DFT results

trigonal Sn6C5Ge in P3m1 by PET-OMAD-S (machine-learned potential) (remark: doubtful: it includes the strain energy of another functional's geometry) -> enthalpy of formation 0.74 eV per atom
cubic Zr6NiZn in Pm-3, +1.6% uniaxial strain parallel to [111] by rSCAN -> computed band gap 0.00 eV
rhombohedral In2Al3As5 in R3m, (0001) in-plane biaxial strain of +1% by DFT (PBE) -> electron band mass 0.06 m₀
rhombohedral Co2Ni3Si10 in R-3m by SevenNet-l3i5 (machine-learned potential) -> second-order elastic constant C44 23.67 GPa
orthorhombic Y2TaNbO8 in C222, pressurized to 1.5 GPa by HSE06@PBE -> computed band gap 4.03 eV
trigonal NbSSe in P-3m1 by DFT-LDA (remark: doubtful) -> density of electronic states g(E) within roughly 0.4 eV on either side of the Fermi level 0.694 states/eV per atom
monoclinic In5AlAs6 in Cm, -1.5% uniaxial strain parallel to [100] by r2SCAN meta-GGA -> V/N 27.3 Å3/atom
monoclinic AgCrP2Se6 in C2 by DFT (PBEsol) -> largest atomic spin magnetic moment 2.708 Bohr magnetons
beta-SiC by SevenNet-l3i5+D3(BJ) (machine-learned potential) -> S-wave velocity of the polycrystalline material 6.209 km/s, elastic Debye temperature θ_D 944.2 K; vs experiment: Debye temperature 1200 K (3C, quoted as acoustic-phonon Debye temperature, approximate); SiC (phase not stated): transverse speed of sound 7.43 km/s (ultrasonic)
rutile MgF2 in P42/mnm, +1.6% uniaxial strain along [110] by HSE06 hybrid DFT -> computed minimum direct energy gap 9.092 eV; vs experiment: unstrained MgF2 (P42/mnm): band gap 12.2 eV
cubic PdAu2Sn in Fm-3m by DFT (PBEsol) -> crystal density 14.59 g/cc, average nearest-neighbor distance 2.839 angstrom, a-axis length 6.557 angstrom, average Au-site bond length (8 nearest neighbors) 2.839 angstrom
monoclinic TaNbNi2Al4 in Cm by DFT (PBEsol) -> computed band gap 0.00 eV
hexagonal PdNiSi in P-62m, uniaxially strained by +4.5% along [0001], zero transverse strain by DFT-LDA -> density of electronic states g(E) within roughly 0.2 eV on either side of the Fermi level 0.273 states/eV per atom
hexagonal MoPI in P-6m2, pressurized to 2 GPa by rev-vdW-DF2 -> density of electronic states g(E) within roughly 0.2 eV on either side of the Fermi level 0.748 states/eV per atom
trigonal VS2 in P-3m1 by PBE+D3(BJ) -> V/N 16.0 Å3/atom
tetragonal BaO in P4/nmm by optB88-vdW (remark: doubtful: the cell is unstable against strain in DFT) -> second-order elastic constant C11 54.00 GPa, second-order elastic constant C12 130.7 GPa, second-order elastic constant C13 16.39 GPa, second-order elastic constant C33 69.70 GPa, second-order elastic constant C44 16.39 GPa